CoPdNi2 (No. 123), (110) facet, 9.1 Å slab | HSE12s (remark: doubtful: the cells may be in different spin or electronic states, so their differences needn't come from the stated change) | magnetic moment: 1.1 Bohr magnetons per atom
Y2C3N6 (C2/m), Ge substituting for N (site 3 of 3), 1 in 18 | DFT (LDA) (remark: doubtful: it includes the strain energy of another functional's geometry) | substitution energy: 6.4 eV
Heusler TiCo2Sn (No. 225), (110) facet, 4.2 Å slab | SevenNet-l3i5 (machine-learned potential) | surface energy per unit area: 1.2 J/m2
CsMg4Bi3 (No. 123), neutral missing Cs atom, 32-atom supercell | hybrid DFT (HSE06) | theoretical widest gap in the density of states around EF: 1.163 eV | theoretical energy of the lowest unoccupied state relative to the highest occupied state: 0.000 eV
Mg3Sc4Hf (No. 123), neutral missing Sc atom (next to 8 Mg and 4 Sc), pure-element reservoirs, 32-atom supercell | hybrid DFT (HSE06) (remark: doubtful: it includes the strain energy of another functional's geometry) | E_f: 1.4 eV
In3Al2NP4 (Cm), (010) surface, 3.9 Å film | hybrid DFT (HSE06) | theoretical E_gap: 2.9 eV
In2Al2PSb3 (Pm), Sn substituting for Sb (site 1 of 3), 1 in 12 | DFT (r2SCAN) (remark: doubtful) | substitution energy: 0.8 eV
WNiIrCo (Ama2) | DFT (r2SCAN) (remark: doubtful) | θD from elastic constants: 405.5 K